Simulation summary

formula; symmetry; functional; reflectivity at 450 nm [%]; reflectivity at 550 nm [%]; reflectivity at 633 nm [%]; reflectivity at 650 nm [%]
Ni6AlB2; Immm; r2SCAN meta-GGA; 54; 61; 60; 60
ZrPoS; P3m1, trigonal; r2SCAN+rVV10; 33; 31; 38; 40